| crystal | case | method | remark | ⁶⁷Zn isotropic hf coupling [MHz] | smallest-magnitude ⁶⁷Zn A-tensor principal component [MHz] | principal ⁶⁷Zn hyperfine coupling constant of intermediate magnitude [MHz] | principal ⁶⁷Zn hyperfine coupling constant of largest magnitude [MHz] |
|---|---|---|---|---|---|---|---|
| glassy InGaZnO4 | Zn atom (neighbours O at 1.93, 1.97, 2.13 and 2.26 Å; nearest metal Ga at 2.73 Å; 1.88 Å from the defect) at an O vacancy (charge +1; the missing O was bonded to 1 In, 1 Ga and 1 Zn; nearest metals Zn at 1.9 Å, Ga at 2.0 Å, In at 2.6 Å, Ga at 2.6 Å and In at 2.9 Å) | DFT (r2SCAN) | not checked against measurements; a learned potential made the glass; it may ionize in a larger cell; the isotropic part lacks core polarization; this form is never the stable one in HSE06 | 73.7 | 66.6 | 67.4 | 87.2 |